r2SCAN+rVV10 run on 2×1-reconstructed Si0.5Ge0.5(100) surface, one H on each dimer atom, after it has adsorbed 4.9 HCl per nm², periodic surface cell, 1.23 nm² in area (remark: a rebuilt layer, which a real surface needn't reach; from a provisional projection; one random arrangement of the alloy) finished: ICOHP_avg of unbroken back bonds to Ge and Si (pre-modification, surface Si that bonds to 1 added H) = -5.40 eV, mean ICOHP of the unbroken Si–Ge and Si–Si backbonds after surface modification (surface Si bound to 1 of the added H atoms) = -5.56 eV